r2SCAN with spin–orbit coupling gives manganese cobalt gold nitride (MnCo2AuN) (P4/mmm) a local orbital moment on Mn for spin quantisation along the c axis of 0.000 Bohr magnetons, a local orbital moment on Co for spin quantisation along the c axis of 0.056 Bohr magnetons, a local orbital moment on Au for spin quantisation along the c axis of 0.047 Bohr magnetons, a m_orb(Mn) for M ∥ a of 0.007 Bohr magnetons and a m_orb(Au) for M ∥ a of 0.051 Bohr magnetons.
hybrid DFT (HSE06) gives Sr5TaN4F2 (Amm2) a theoretical energy gap of 1.01 eV.